Relaxed structures from a DFT study of these cases:
- the reaction Mn* + NMe3(g) → Mn(NMe3)* at a top Mn atom (originally bonded to 5 Cl) on MnCl2(10-14)
- the reaction Mn(NMe3)* + 2 Cl* → Mn vacancy + MnCl2(NMe3)(g) at a top Mn atom (originally bonded to 5 Cl) on MnCl2(10-14)
- the reaction Mn* + 2 Cl* → Mn vacancy + MnCl2(g) at a top Mn atom (originally bonded to 5 Cl) on MnCl2(10-14)
- the reaction Mn* + 2 Cl* + NMe3(g) → Mn vacancy + MnCl2(NMe3)(g) at a top Mn atom (originally bonded to 5 Cl) on MnCl2(10-14)
- the etch reaction MnCl2(s) + NMe3(g) → MnCl2(NMe3)(g) of bulk MnCl2 (R-3m)
- a top Mn atom (originally bonded to 5 Cl) carrying 1 NMe3 on MnCl2(10-14)

They can include metastable forms and reference structures, such as a clean host or a free molecule. Learned potentials proposed many of the starting structures, and made any amorphous part.

A slab (C3Cl48H9Mn24N, net moment 120 μB), relaxed in r2SCAN+rVV10 with the first 18 atoms held:
85
Lattice="13.1473 0 0 5.2802 12.0403 0 0 0 27.5" pbc="T T F"
Cl 13.055 0.14 6
Cl 2.979 2.147 6
Cl 6.051 4.154 6
Cl 9.121 6.161 6
Cl 12.193 8.168 6
Cl 15.264 10.174 6
Cl 8.175 0.903 6.336
Cl 11.246 2.909 6.336
Cl 14.317 4.916 6.336
Cl 4.241 6.923 6.336
Cl 7.312 8.93 6.336
Cl 10.383 10.937 6.336
Mn 10.707 0.38 6.488
Mn 13.779 2.386 6.488
Mn 3.703 4.393 6.488
Mn 6.774 6.4 6.488
Mn 9.845 8.407 6.488
Mn 12.916 10.414 6.488
Mn 8.029 1.131 8.832
Mn 11.1 3.135 8.837
Mn 14.167 5.14 8.832
Mn 4.085 7.167 8.831
Mn 7.159 9.165 8.837
Mn 10.223 11.178 8.831
Cl 10.535 0.654 8.93
Cl 5.553 1.58 8.878
Cl 13.598 2.654 8.93
Cl 8.622 3.577 8.887
Cl 3.521 4.675 8.923
Cl 11.689 5.582 8.884
Cl 6.589 6.682 8.924
Cl 14.75 7.588 8.879
Cl 9.661 8.69 8.924
Cl 4.684 9.614 8.895
Cl 12.732 10.693 8.922
Cl 7.741 11.612 8.895
Cl 2.996 2.16 11.339
Cl 15.245 10.165 11.34
Cl 7.965 1.229 11.399
Mn 5.489 1.668 11.438
Cl 11.033 3.239 11.401
Mn 8.564 3.669 11.448
Cl 6.063 4.163 11.362
Cl 14.101 5.241 11.399
Mn 11.625 5.676 11.442
Cl 9.118 6.163 11.374
Cl 4.021 7.254 11.383
Mn 14.695 7.683 11.44
Cl 12.178 8.163 11.362
Cl 7.103 9.248 11.404
Cl 10.169 11.271 11.383
Mn 4.624 9.727 11.455
Mn 7.662 11.711 11.456
Cl 13.077 0.106 11.609
Mn 2.809 2.442 13.759
Mn 5.882 4.432 13.793
Mn 8.954 6.417 13.808
Mn 12.005 8.433 13.794
Mn 15.061 10.446 13.76
Cl 5.365 1.927 13.941
Cl 14.508 7.9 13.942
Cl 8.417 3.901 13.954
Cl 11.473 5.9 13.951
Cl 4.384 9.737 13.95
Cl 7.748 11.936 13.951
Mn 13.018 0.194 14.285
Cl 10.573 0.598 14.289
Cl 13.631 2.596 14.288
Cl 3.536 4.676 14.312
Cl 12.723 10.679 14.316
Cl 6.614 6.665 14.364
Cl 9.666 8.659 14.361
H 5.801 9.63 16.214
H 7.281 10.601 16.217
N 5.498 11.703 16.488
H 1.89 0.926 16.687
C 6.303 10.478 16.676
H 16.823 10.67 16.684
H 11.452 0.364 17.039
H 13.482 1.696 17.041
C 0.914 0.782 17.149
C 17.341 11.509 17.148
H 6.431 10.28 17.748
H 1.056 0.562 18.215
H 17.486 11.291 18.214

A molecule (C3Cl2H9MnN, net moment 5 μB), relaxed in r2SCAN+rVV10:
16
C3Cl2H9MnN
Mn -1.658 -0.278 1.35
Cl -1.264 -2.314 2.141
Cl -2.893 1.554 1.307
N 0.032 0.031 -0.046
C -0.007 -1.045 -1.05
C -0.029 1.342 -0.713
C 1.274 -0.074 0.739
H -0.928 -0.97 -1.629
H 0.021 -2.01 -0.546
H 0.845 -0.964 -1.736
H -0.955 1.421 -1.278
H 0.825 1.467 -1.39
H -0.019 2.133 0.035
H 1.301 0.719 1.487
H 2.152 0.027 0.089
H 1.303 -1.041 1.24
